crystal, space group, theory, result
rhombohedral Bi3ScO6, "R-3, rhombohedral", DFT (r2SCAN), electron effective mass m* 1.10 mₑ
monoclinic NaTl3Cu4Te2O12, "C2/m, monoclinic", DFT (r2SCAN), stiffness matrix element C11 98.4 GPa; stiffness matrix element C12 21.2 GPa; stiffness matrix element C13 26.8 GPa; stiffness matrix element C22 145 GPa; stiffness matrix element C23 62.7 GPa; stiffness matrix element C33 177 GPa
CaAl3, P63/mmc, DFT (r2SCAN), L* value 85; CIELAB a* -1; b* (CIELAB color) 0.00; CIELAB chroma C* 1
trigonal Ba3CaRe2O9, "P-3m1, trigonal", DFT (r2SCAN), DOS at the Fermi level (SOC included) 0.15 per eV per atom
tetragonal MgZrCu, "I4mm, tetragonal", DFT (r2SCAN), Re(ε) at 633 nm 0.39; ε″(633 nm) 13
orthorhombic Sc2ZrP3, "Pnma, orthorhombic", DFT (r2SCAN), Sc 3d orbital occupancy per atom 1.8; Zr 4d orbital occupancy per atom 3.0; P 3p orbital occupancy per atom 4.0; P 3p-band center vs. E_F (occupied states) -3.43 eV
orthorhombic ScAu6Zn6, "Immm, orthorhombic", DFT (r2SCAN), stiffness matrix element C44 34.2 GPa; stiffness matrix element C55 20.7 GPa; stiffness matrix element C66 18.1 GPa
orthorhombic FeGeOS, "Pca21, orthorhombic", DFT (r2SCAN), electron DOS effective mass 9.7 mₑ; effective conduction band density of states (300 K) 7.6e+20 cm^-3; gap to the next-higher conduction band in the same spin channel 0.00 eV; hole effective mass 16 mₑ; m_dh* 7.7 mₑ; N_v at 300 K 5.4e+20 cm^-3
rhombohedral TlSeO4, "R-3, rhombohedral", DFT (r2SCAN), closest Se–O contact distance 1.62 Å; closest Tl–O contact distance 2.25 Å
tetragonal ScFe4Zn8, "I4/mmm, tetragonal", DFT (r2SCAN), PDOS(E_F) of scandium 3d orbitals per eV per atom of Sc 1.07; PDOS(E_F) of iron 3d orbitals per eV per atom of Fe 0.96; PDOS(E_F) of zinc 3d orbitals per eV per atom of Zn 0.016
tetragonal AuZn4, "I4/m, tetragonal", DFT (r2SCAN), atomic volume 14.6 A^3/atom
tetragonal Li2BaAsP, "I4mm, tetragonal", DFT (r2SCAN), electron DOS effective mass 0.88 mₑ; effective conduction band density of states (300 K) 2.1e+19 cm^-3; splitting between the lowest and second-lowest conduction bands 4.05 eV; hole effective mass 0.52 mₑ; m_dh* 1.7 mₑ; N_v at 300 K 5.7e+19 cm^-3
orthorhombic Ca3Rh2As3, "Cmcm, orthorhombic", DFT (r2SCAN), mean Bader charge on calcium atoms 1.38 e; mean Bader charge on rhodium atoms -0.75 e; mean Bader charge on arsenic atoms -0.88 e
monoclinic V2Fe3Ni4, "C2/m, monoclinic", DFT (r2SCAN), atomic volume 11.5 A^3/atom
trigonal CuZnGaF6, "P-31c, trigonal", hybrid DFT (HSE06), calculated energy band gap 2.02 eV
tetragonal WPd6Ag, "P4/mmm, tetragonal", DFT (r2SCAN), W 5d orbital occupancy per atom 4.6; W 5d-band center vs. E_F (occupied states) -3.58 eV; Pd 4d orbital occupancy per atom 9.3; Pd 4d-band center vs. E_F (occupied states) -3.01 eV; Ag 4d orbital occupancy per atom 9.8; Ag 4d-band center vs. E_F (occupied states) -4.22 eV